DFT results

Compound; Space group; System; Theory; Result; lab value
magnesium molybdate; R3̄, #148; -; r2SCAN+rVV10; "mass density 3.77 g/cm^3; formation energy ΔE_cp relative to the most competing phases 97 meV per atom; crystal binding energy relative to isolated atoms 5.63 eV per atom"; -
As4S5; P21/m; -; r2SCAN+rVV10; "mass density 3.36 g/cm^3; formation energy ΔE_cp relative to the most competing phases 9 meV per atom; crystal binding energy relative to isolated atoms 3.23 eV per atom"; density = 3.41 g/cm³ (uzonite, from X-ray cell)
Ta2W17Ir; P4/nmm; -; DFT-r2SCAN; "mass density 19.03 g/cm^3; crystal binding energy relative to isolated atoms 7.98 eV per atom; total density of states (TDOS) at E_F 0.368 per eV per atom"; -
AgB3O5; Pna21; -; DFT-r2SCAN; "mass density 3.96 g/cm^3; formation energy ΔE_cp relative to the most competing phases -10 meV per atom; crystal binding energy relative to isolated atoms 6.15 eV per atom"; -
N6 Na1 P1 Si2 Sr2; P2₁/c, #14; -; DFT-r2SCAN; "mass density 3.86 g/cm^3; crystal binding energy relative to isolated atoms 5.00 eV per atom"; -
Al6 Mg1 O48 Si16 Tc1; P1, #1; -; r2SCAN+rVV10; "mass density 2.83 g/cm^3; formation energy ΔE_cp relative to the most competing phases 135 meV per atom; crystal binding energy relative to isolated atoms 6.19 eV per atom"; -
tantala; Cmc2₁, #36; ISPIN = 1; DFT-r2SCAN; "mass density 8.79 g/cm^3; crystal binding energy relative to isolated atoms 7.34 eV per atom"; Ta2O5 (rhombic): density = 8.2 g/cm³, cohesive energy = 7.1745 eV per atom (0 K)
C4 Ge4 Nb2 Ta5; P2/m, #10; -; DFT-r2SCAN; "mass density 11.14 g/cm^3; formation energy ΔE_cp relative to the most competing phases 77 meV per atom; crystal binding energy relative to isolated atoms 7.03 eV per atom; total density of states (TDOS) at E_F 0.38 per eV per atom"; -
As6 Ge1 Si9 V8; Cm, #8; -; DFT-r2SCAN; "mass density 5.78 g/cm^3; formation energy ΔE_cp relative to the most competing phases 46 meV per atom; crystal binding energy relative to isolated atoms 4.60 eV per atom; total density of states (TDOS) at E_F 0.36 per eV per atom"; -
Na1 Rh1 Sn1; Pnma, #62; -; DFT-r2SCAN; "mass density 6.51 g/cm^3; formation energy ΔE_cp relative to the most competing phases 57 meV per atom; crystal binding energy relative to isolated atoms 3.62 eV per atom; total density of states (TDOS) at E_F 0.39 per eV per atom"; -
B1 Co32 Si15; Pm, #6; -; DFT-r2SCAN; "mass density 7.73 g/cm^3; formation energy ΔE_cp relative to the most competing phases 27 meV per atom; crystal binding energy relative to isolated atoms 5.03 eV per atom; total density of states (TDOS) at E_F 0.47 per eV per atom"; -
Cu2 I4 Mg1; I4̄2m, #121; -; r2SCAN+rVV10; "mass density 4.95 g/cm^3; formation energy ΔE_cp relative to the most competing phases 55 meV per atom; crystal binding energy relative to isolated atoms 2.85 eV per atom"; -
S7 V4; C2/m, #12; -; r2SCAN+rVV10; "mass density 3.63 g/cm^3; formation energy ΔE_cp relative to the most competing phases 41 meV per atom; crystal binding energy relative to isolated atoms 4.87 eV per atom; total density of states (TDOS) at E_F 0.18 per eV per atom"; -
ZrAl2Ge; I4/mmm; -; DFT-r2SCAN; "mass density 5.23 g/cm^3; formation energy ΔE_cp relative to the most competing phases 89 meV per atom; crystal binding energy relative to isolated atoms 4.61 eV per atom; total density of states (TDOS) at E_F 0.45 per eV per atom"; -
barium yttrium oxide; P2/m, #10; -; DFT-r2SCAN; "mass density 4.92 g/cm^3; formation energy ΔE_cp relative to the most competing phases 145 meV per atom; crystal binding energy relative to isolated atoms 6.53 eV per atom"; -
O8 Re1 V1 Zn2; C2, #5; -; DFT-r2SCAN; "mass density 3.40 g/cm^3; formation energy ΔE_cp relative to the most competing phases 103 meV per atom; crystal binding energy relative to isolated atoms 5.02 eV per atom"; -
Fe6 Ga1 Sb3; P6₃/m, #176; -; DFT-r2SCAN; "mass density 7.48 g/cm^3; formation energy ΔE_cp relative to the most competing phases 134 meV per atom; crystal binding energy relative to isolated atoms 3.77 eV per atom; total density of states (TDOS) at E_F 0.44 per eV per atom"; -
KMoO3(OH); P43; -; DFT-r2SCAN; "mass density 3.15 g/cm^3; crystal binding energy relative to isolated atoms 4.82 eV per atom"; KMoO3(OH) (triclinic, P-1): density = 3.27 g/cm³ (single crystal, X-ray density, X-ray diffraction)
cesium astatide; Pm3̄m, #221; -; r2SCAN+rVV10; "mass density 5.70 g/cm^3; formation energy ΔE_cp relative to the most competing phases -288 meV per atom"; -
Sc2O2Te; C2/c; -; r2SCAN+rVV10; "mass density 4.97 g/cm^3; formation energy ΔE_cp relative to the most competing phases 6 meV per atom; crystal binding energy relative to isolated atoms 6.39 eV per atom"; -
C3 N10 Sc6; C2/m, #12; -; DFT-r2SCAN; "mass density 3.29 g/cm^3; formation energy ΔE_cp relative to the most competing phases 74 meV per atom; crystal binding energy relative to isolated atoms 6.34 eV per atom"; -
NaSr4SiS4; I-4; -; DFT-r2SCAN; "mass density 3.24 g/cm^3; formation energy ΔE_cp relative to the most competing phases 53 meV per atom; crystal binding energy relative to isolated atoms 4.41 eV per atom"; -
N1 Ti3; R3̄c, #167; -; DFT-r2SCAN; "mass density 4.75 g/cm^3; formation energy ΔE_cp relative to the most competing phases 27 meV per atom; crystal binding energy relative to isolated atoms 5.78 eV per atom; total density of states (TDOS) at E_F 0.75 per eV per atom"; -
In2SiO4; Fd-3m; -; DFT-r2SCAN; "mass density 6.02 g/cm^3; formation energy ΔE_cp relative to the most competing phases 353 meV per atom; crystal binding energy relative to isolated atoms 4.82 eV per atom"; -